## Mo(CH2CHCH2)4 + AlH3 → MoH(CH2CHCH2)3 + AlH2(CH2CHCH2) (gas-phase ligand exchange)
ωB97X-D3(BJ) results
new Mo–H bond length in the first product: 1.68 Å
MBO(Mo–H) for the new bond in the first product: 0.90
net atomic charge of Mo in the first product by Hirshfeld partitioning: 0.49 e
d(Al–C) of the new bond in the second product: 2.01 Å
Mayer bond index for the Al-C bond formed in the second product: 1.56
Hirshfeld charge of the aluminum atom in the second product: 0.39 e